First-principles data

formula, symmetry, case, theory, theoretical E_CBM − E_VBM of the bands used (negative for an overlap) [eV]
CaSn2Te3, P-3m1, "temperature: 300, doping: 20", r²SCAN's bands with HSE06's correction to the gap (without spin-orbit coupling), 0.96